First-principles data

An O atom (bonded to 1 In, 1 Ga and 1 Zn; 2.81 Å from the defect) at an O vacancy holding one H (charge +1; as H on metal; the missing O was bonded to 2 In, 1 Ga and 1 Zn; nearest metals Ga at 1.9 Å, Zn at 2.5 Å, In at 2.7 Å, In at 3.1 Å and In at 3.6 Å) in amorphous In-Ga-Zn-O (In:Ga:Zn = 3:2:1) was studied in r2SCAN meta-GGA (remark: not checked against measurements; a learned potential made the glass; without the cell's charged background, about 0.2 eV higher per unit of positive charge; with the core hole its sign may differ), where its O 1s XPS binding energy shift (initial-state approximation) referenced to the mean of all O sites in the defect-free film equals -0.14 eV and its initial-state ΔBE(O 1s) vs. the same atom without the defect equals -0.02 eV.

indium-doped HfO$_{2}$ in the polar Pca2_1 phase, In on 18.8% of cation sites with compensating V_O on 4.69% of O sites (zero external stress, single Hf$_{26}$In$_{6}$O$_{61}$ SQS cell, concerted ferroelectric switching via tetragonal geometry) was studied in HSE06 on r2SCAN+rVV10 geometries (remark: not checked against measurements; the tetragonal structure is distorted; the reversed state isn't stable), where its barrier to reach the tetragonal phase equals 19.2 meV per formula unit.

Within r2SCAN on r2SCAN+rVV10 geometries, a Hf atom (bonded to 4 N, and to 3 Co of the surface) of intact adsorbed Hf(NMe2)4 on clean CoSi$_{2}$(111) surface with Si–Co–Si trilayer termination (adsorbed at a surface density of 0.91 × 10¹⁴ per cm²) is found to have a ground-state Bader charge of Hf of 2.16 e, a Hf Bader charge (core-hole state, incl. hole charge) of 1.86 e and a ΔN$_{Bader}$ of the adsorbate (core-hole state minus ground state, overestimates charge transfer) of 1.09.

Within r2SCAN+rVV10, the reaction Si-O + H2O → Si-OH + H-O of one molecule with one Si-O bond in Si$_{28}$B$_{6}$P$_{4}$O$_{75}$ glass (a borophosphosilicate with Si, B and P in the atomic proportions 14:3:2) (single reaction site picked for a low TS: breaking bond 1.62 Å, first shell of attacked Si 4 O, first shell of leaving O 2 Si, angle at leaving atom 133°) (remark: barely checked against measurements; the glass is a bond-switching model; probably about 0.2 eV too low, to judge by coupled cluster on molecules) is found to have a barrier height ΔE‡ relative to the infinitely separated molecule and glass of 0.32 eV and an E$_{TS}$ − E(lowest state of the molecule beside the bond) of 1.30 eV.

H2O2-mediated cleavage of the Nb–N bond in aqueous solution (O–O bond preserved, oxidised niobium nitride surface modelled as a NbO(OH)2-NHNbO(OH)2 cluster) (microsolvated by 3 extra waters, 1 mol/L etchant, metal binds the entering ligand first) was studied in PBE0-D3(BJ)/SMD//B3LYP-D4 (remark: this method missed its lab check; the change with temperature is unreliable; rough, as its top isn't a saddle; the metal has fewer neighbors than in many solids, so may react far more easily than its film; the metal may hold too few waters; ωB97M-V's barriers on metals are below measured ones; forms with a further bridge, which can be much lower, were left out), where its log10 of the per-bond transition state theory rate in s⁻¹ at 80 °C in 1 M etchant equals 8.5.

A Ga atom (bonded to 5 O; 3.73 Å from the defect) at interstitial H (charge -1; as H on metal; nearest metals Zn at 1.6 Å, In at 2.0 Å, In at 3.3 Å, Ga at 3.4 Å and In at 3.6 Å) in amorphous In-Ga-Zn-O (In:Ga:Zn = 2:2:1) was studied in r2SCAN meta-GGA (remark: such values missed their lab check; a learned potential made the glass; usually not the lowest form at this charge; includes a lasting rearrangement of the glass), where its ⁷¹Ga quadrupole coupling C_Q (eQV_zz/h) equals 7.6 MHz and its EFG tensor asymmetry equals 0.15.

CNH* dissociation into NH* and C* on Cu(111) was studied in rev-vdW-DF2, where its transition-state C–N bond length for the bond being broken equals 2.12 Å, its imaginary frequency of the transition state (magnitude, rigid slab) equals 283 cm⁻¹, its net QTAIM charge on the adsorbate in the transition state equals -1.10 e and its ZPE correction to E$_{a}$,fwd equals 0.00 eV.

Within HSE06 ΔSCF on r2SCAN+rVV10 geometries, an I atom (bonded to Si, and to Si of the surface) of intact adsorbed SiH2I2 on clean Si(100)-p(2×2) with buckled dimers (adsorbed at a surface density of 0.85 × 10¹⁴ per cm²) (remark: its lab check passed, but had no case like this; at best metastable, as a reacted form is lower) is found to have an I 3d5/2 BE (vs. E$_{vac}$ of the adsorbate-free surface, one-point calibration to experiment) of 626.03 eV.

Within r2SCAN ΔSCF, a Zn atom (neighbours O at 1.92, 1.96 and 2.01 Å; H at 1.74 Å; nearest metal In at 3.09 Å; 1.74 Å from the defect) at an O vacancy holding one H (charge +1; as H on metal; the missing O was bonded to 3 In and 1 Zn; nearest metals Zn at 1.9 Å, In at 2.0 Å, In at 2.4 Å, In at 2.4 Å and Ga at 3.5 Å) in amorphous InGaZnO4 (remark: not checked against measurements; a learned potential made the glass; without the cell's charged background, about 0.2 eV higher per unit of positive charge) is found to have a Zn 2p BE shift vs. mean Zn BE of the defect-free film of 1.11 eV.

β-Si$_{3}$N$_{4}$(0001) with surface densities of 6.0 nm⁻² NH$_{2}$ and 6.0 nm⁻² NH, following replacement of 0.7 nm⁻² NH$_{2}$ with Cl (simulation cell with a 1.50 nm² cross-section parallel to the surface) was studied in HSE06//r2SCAN+rVV10, where its change in vacuum level on surface modification, aligned to the potential in the slab interior equals 0.29 eV.

Ir on free-standing graphene with an N_4 divacancy (N substituting rim carbons) (as-landed position, N$_{sheet}$ = 70 with PBC) was studied in r2SCAN+rVV10, where its work function of the atom-bearing side equals 4.31 eV.

Within r2SCAN+rVV10, (La, Ga) co-substituted perovskite SrTiO$_{3}$ (2 La on Sr sites and 2 Ga on Ti sites per 8 formula units) (one quasi-random cell, stress-free, space group Amm2, pseudocubic axes a ≤ b ≤ c) (remark: this method missed its lab check; functionals disagree on whether it's polar; the cell is polar, so this may be a frozen ferroelectric's response; its symmetry isn't settled; omits the quantum motion that keeps real SrTiO3 non-polar) is found to have a frequency of the soft mode polarized along a of 19 cm⁻¹, a soft phonon frequency for polarization along b of 85 cm⁻¹, a soft TO mode frequency for E ∥ c of 85 cm⁻¹, a soft-mode fraction of the ionic dielectric tensor component ε$_{ion}$,aa of 0.98, a ratio of the soft-mode dielectric strength to the ionic permittivity along b of 0.42 and a relative contribution of the soft mode to the lattice dielectric constant along c of 0.42.